Q: What does LDA on r2SCAN+rVV10 geometries give for an unsupported (100) nanosheet comprising 6 cationic layers of m-Hf0.5Zr0.5O2 (P21/c) (Hf and Zr on alternate atomic planes, top and bottom surfaces each with 1 × (2 F in place of one O) per 27 Å² cell) (remark: not checked against measurements)?
A: The absolute value of the vacuum-level discontinuity across the film is 0.01 eV.

Task: estimate the rev-vdW-DF2 result for the band of the Mo-N stretch of N bonded to two C and Mo (3 modes per cell) at the reacting site before the step O-Mo(NMe2)3* → O-MoH(NMe2)2* + MeN=CH2 (earlier: Mo(NMe2)4 binds at O-H and loses NMe2 as HNMe2) on low-cristobalite SiO2(101) (single-silanol coverage: 4.9 nm⁻²) (cell covering 1.6 square nanometres) (remark: not checked against measurements; less sure, as it couples to atoms that were held).
Answer: out-of-plane IR intensity per cell 12 km/mol

Q: What does HSE06 on r2SCAN geometries give for an O atom (bonded to 3 In; 2.80 Å from the defect) at an O vacancy (charge +2; the missing O was bonded to 1 In and 2 Ga; nearest metals In at 2.4 Å, Ga at 2.9 Å, In at 3.3 Å, Ga at 3.4 Å and Ga at 3.5 Å) in a-InGaO (In:Ga = 1:1) (remark: such values missed their lab check; a learned potential made the glass; includes a lasting rearrangement of the glass)?
A: The C_Q (e²qQ/h) of ¹⁷O is 6.32 MHz.

Task: estimate the r2SCAN + one-dimensional multiphonon theory with HSE06 coupling result for a complex of Al substituting for Ga and Zn substituting for Ga in wurtzite gallium mononitride (μ_tot(q = 0) = 1 μB, μ_tot(q = -1) = 0 μB) (remark: depends on the cell's size; other routes probably dominate; such values missed their lab check badly, and real capture can be far faster).
Answer: hole capture cross section by direct multiphonon emission at 300 K for the defect in charge state -1 7.3e-17 cm²

Task: estimate the PBEsol ΔSCF on r2SCAN+rVV10 geometries result for a surface Ti atom (bonded to 5 N, and to Al of the adsorbate; 0.1 Å below the adsorbate-free surface's top heavy atom) beside the adsorbed product of the step AlMe3 → AlMe2* + Me* on bare (100) face of TiN (surface coverage 0.86 nm⁻²) (remark: its lab check passed, but had no case like this; the program warned about the relaxation's electronic state; its calibration, in a metal, may not carry over; the product may have lower forms).
Answer: Ti 2p3/2 binding energy (referenced to the Fermi level, calibrated to one measured line) 454.62 eV

Q: What does PBEsol on r2SCAN+rVV10 geometries give for the short-circuited TiN(111)/wz-Al0.67Sc0.33N(0001)/TiN(111) heterostructure with each electrode terminated by its Ti plane (8 cation planes thick, ordered alloy with zigzag chains of the rarer cation, rock-salt TiN strained to fit the film, single domain, with Si in place of all the outermost cations at its top interface) (remark: not checked against measurements; the electrode is strained by up to 5.6%; an interface reacted; carriers spilled into the film in r2SCAN+rVV10, so barriers and fields reflect a pinned band edge, not the interface; such voltages were far off in lab checks, mostly with the wrong sign)?
A: The built-in voltage V_bi (top minus bottom electron barrier, D = 0) is -0.44 V.

Q: What does LAK on r2SCAN geometries give for heavily doped Ge (Fd-3m) with Se substituting for 1.56% of the host atoms (6.8×10²⁰ cm⁻³) (regularly spaced neutral dopants, constrained to the pristine r2SCAN cell, no SO coupling, CBM assigned to the L point) (remark: not checked against measurements; its carriers are neither clearly free nor bound)?
A: The Γ-valley energy relative to the conduction band minimum in the undoped host is 0.032 eV, the change in Γ-valley energy upon doping, measured from the conduction band edge is -0.034 eV and the E_c(0.81 ΓX) − E_CBM in the undoped host is 0.301 eV.

Q: What does LDA on r2SCAN+rVV10 geometries give for (001)-oriented polar orthorhombic Hf0.5Zr0.5O2 (space group Pca2_1) between short-circuited tantalum-terminated TaN(111) electrodes (8 cation layers thick, ordered alloy, rock-salt TaN strained to match the film, abrupt interfaces, single domain, polarization referenced to cubic fluorite, 1/2 extra O per outermost cation at the top interface, polarization pointing toward that interface) (remark: not checked against measurements; an electrode reconstructed; an electrode reconstructed in the reference capacitor)?
A: The Φ_n(top interface) − Φ_n(stoichiometric top interface) is -0.66 eV.

Task: estimate the ωB97X-D3(BJ) result for the gas-phase abstraction Co(tmeda)Cl2 + NH2 → Co(CH3N(CH3)CH2CHN(CH3)CH3)Cl2 + NH3 (tmeda: tetramethylethylenediamine) (remark: spin-contaminated).
Answer: activation entropy ΔS‡ at 298 K and 1 bar (triplet pathway, relative to isolated reactants) -148.4 J/(mol K) and ΔZPVE from separated reactants to the transition state on the triplet PES 1.9 kJ mol⁻¹

Q: What does GGA-PBEsol give for VSi2 (space group P6222) (C40 structure, in shear on (11-21) along [-12-1-3], other stresses relaxed) (remark: not checked against measurements)?
A: The engineering shear strain γ at the ideal shear strength is 21 %.

Task: estimate the LAK on r2SCAN geometries result for a Ga atom (bonded to 4 O; to 5 O without the defect; 2.66 Å from the defect) at an O vacancy holding two H (charge +2; as one H on metal and a hydroxyl; the missing O was bonded to 2 In and 2 Ga; nearest metals Ga at 1.9 Å, Ga at 2.4 Å, In at 2.5 Å, In at 3.0 Å and In at 3.4 Å) in amorphous mixed oxide of indium, gallium and zinc in the atomic proportions 2:3:1 (remark: such values missed their lab check; a learned potential made the glass).
Answer: C_Q(⁷¹Ga) -12.7 MHz

Q: What does HSE06 ΔSCF on r2SCAN geometries give for a Zn atom (neighbours O at 1.91, 1.92, 2.00 and 2.03 Å; nearest metal Ga at 2.77 Å; 3.78 Å from the defect) at interstitial H (charge +1; as a hydroxyl; nearest metals Ga at 2.3 Å, In at 2.7 Å, In at 2.7 Å, In at 2.9 Å and In at 2.9 Å) in amorphous mixed oxide of indium, gallium and zinc in the atomic proportions 3:1:2 (remark: not checked against measurements; a learned potential made the glass; includes a lasting rearrangement of the glass; without the cell's charged background, about 0.2 eV higher per unit of positive charge)?
A: The Zn 2p BE shift vs. mean Zn BE of the defect-free film is -0.04 eV.

Task: estimate the r2SCAN meta-GGA result for an O atom (bonded to 1 Ga and 2 Zn; 3.66 Å from the defect) at an O vacancy (charge +2; the missing O was bonded to 2 Ga and 1 Zn; nearest metals Ga at 1.8 Å, Zn at 2.5 Å, Ga at 2.6 Å, Ga at 2.7 Å and Ga at 3.4 Å) in a-GaZnO (Ga:Zn = 1:1) (remark: such values missed their lab check; a learned potential made the glass; includes a lasting rearrangement of the glass).
Answer: C_Q (e²qQ/h) of ¹⁷O 5.00 MHz and electric-field-gradient (EFG) asymmetry η 0.72

Task: estimate the r2SCAN meta-GGA result for interstitial H in amorphous In-Ti oxide (In:Ti = 5:1) (mean over sites) (remark: a learned potential made the glass; not checked against measurements; leaves out levels buried in the valence band, so may be too shallow; some of its traps are shallow in r2SCAN, and may ionise in a larger cell).
Answer: occupied single-particle defect level vs. conduction band minimum, q = -1, hydroxyl adjacent to two trapped electrons -0.50 eV

Task: estimate the r2SCAN on r2SCAN+rVV10 geometries result for a surface Cu atom (bonded to 7 Cu, and to C and Al of the adsorbate; 0.1 Å above the adsorbate-free surface's top heavy atom; one of 2 alike) beside the adsorbed product of the step AlMe3 → AlMe2* + Me* on adsorbate-free Cu(110) (surface coverage 0.93 nm⁻²) (remark: the product may have lower forms).
Answer: ground-state q_Bader(Cu) 0.06 e, Bader charge on Cu in the core-hole state, including the charge of the hole 0.57 e and initial-state ΔBE(Cu 2p3/2) range across like atoms (max − min) 0.29 eV

Q: What does r2SCAN on r2SCAN+rVV10 geometries give for a Pca2_1 ZrO2 (001) slab in vacuum (6 cation layers) (polarization along c, 1×2 cell, OH⁻-capped positive face and H⁺-capped negative face with 2 of each per cell, 1 Y replacing Zr with 1 extra H on interstitial sites per 53 Å² cell, dopants in the outermost cation layer of the H⁺-capped face) (remark: not checked against measurements)?
A: The E_sol (bixbyite Y2O3 and H2O consumed, monoclinic ZrO2 released) is -1.437 eV per Y.

Task: estimate the r2SCAN with HSE06 band edges + a hydrogenic model with r2SCAN's band mass result for the Ag interstitial in cubic Al8SbAs7 (space group F-43m) (alloy with ordered site occupancies) (remark: a lower state may be missing; less sure for a partly filled d or f shell).
Answer: (0/1+) charge transition level above the VBM 1.62 eV and (0/1+) charge transition level below the CBM 0.03 eV

Task: estimate the PBE0-D3(BJ)/SMD//B3LYP-D4 result for Zr–N bond cleavage in ZrF3-NH2 (a cluster model of the oxidized zirconium nitride surface) by F⁻ in aqueous solution (3 additional explicit H₂O, etchant at 1 mol L⁻¹, path starting with binding of the new group at the metal center) (remark: this method missed its lab check; includes the metal's uptake of water; the metal may hold too few waters).
Answer: G_rel of the reactant complex (RC) at 25 °C, with the infinitely separated reactants set to zero -117.6 kJ mol⁻¹, ΔG‡(TS1) vs. separated reactants (Zr–F formation, 25 °C) -88.1 kJ mol⁻¹, ΔG(INT) relative to isolated reactants (bond unbroken, new metal-bound group other than H₂O, T = 25 °C) -154.1 kJ mol⁻¹, Gibbs energy of the Zr–N cleavage transition state (TS2) at 25 °C measured from the reactants at infinite separation -102.8 kJ mol⁻¹ and G_rel of the product complex (25 °C, reference: infinitely separated reactants) -148.0 kJ mol⁻¹

Task: estimate the r2SCAN+rVV10 result for a free-standing (010) film of 6 cation layers cut from polar orthorhombic (Pca21) HfO2 (polar axis c, with 1 × (O replaced by 2 F) on each face per 26 Å² cell) (remark: not checked against measurements; the bare film is only metastable).
Answer: total-energy change per oxygen atom of the bare film replaced by 2 F, with uptake of HF and release of H2O (exothermic if negative) -2.786 eV and ionization potential change ΔI compared with the bare slab (bulk valence band top to vacuum level, both faces averaged) 1.24 eV

Task: estimate the LAK on r2SCAN geometries result for an O atom (bonded to 3 In and 1 Zn; 2.52 Å from the defect) at interstitial H (charge -1; as H on metal; nearest metals In at 1.8 Å, In at 2.2 Å, Ga at 2.7 Å, Zn at 2.8 Å and Ga at 2.9 Å) in amorphous mixed oxide of indium, gallium and zinc in the atomic proportions 2:1:2 (remark: such values missed their lab check; a learned potential made the glass; usually not the lowest form at this charge; the sign means little, as η is near 1).
Answer: C_Q (e²qQ/h) of ¹⁷O -1.62 MHz

Task: estimate the r2SCAN meta-GGA result for Zn substituting for Mo in orthorhombic molybdenum hemicarbide (space group Pbcn) (remark: not checked against measurements).
Answer: solution energy of Zn relative to bulk Zn and bulk Mo 1.54 eV

Q: What does DFT-LDA give for AlN in the flat-layer P6_3/mmc-type hexagonal structure (planarity imposed), with Ca on 8.33% and Ti on 8.33% of cation sites (Al40Ca4Ti4N48 SQS supercell, one configuration, coherent with wurtzite (0001) at -3% biaxial strain) (remark: not checked against measurements)?
A: The ΔE vs. wurtzite film is 579.8 meV per formula unit.

Task: estimate the RPBE//r2SCAN+rVV10 result for the reaction SiH3* → SiH2* + H* (decomposition of an adsorbed fragment; the group's H moves to a surface Al atom that is three or more bonds from its site, and its Si atom bonds to a surface N atom that is two bonds from its site) at two bonded surface atoms (Al-H and N-SiH3) on otherwise clean AlN(10-10) (calculated in a cell of 1.23 square nanometers) (remark: r2SCAN+rVV10 missed its lab check on barriers).
Answer: E_a 1.15 eV and reverse barrier height 0.24 eV

Task: estimate the r2SCAN+rVV10 on rev-vdW-DF2 geometries result for an ordered monolayer of the amine C4H11N (R-NH2 → RNH2*, R = butyl) on bare Ir(111) substrate (grafting density 5.24 molecules/nm², 1 per simulation cell) (remark: not checked against measurements; a thicker slab probably binds a little more strongly).
Answer: monolayer formation energy per molecule from the uncoated substrate and the vapor (negative values favorable) -1.38 eV